Calculated properties

* tetragonal ordered Hg0.2Zn0.8Te (I-4m2, no. 119), 4 GPa: Stillinger-Weber (force field) softest optical mode frequency at q = 0 (negative if unstable) 41.05 cm-1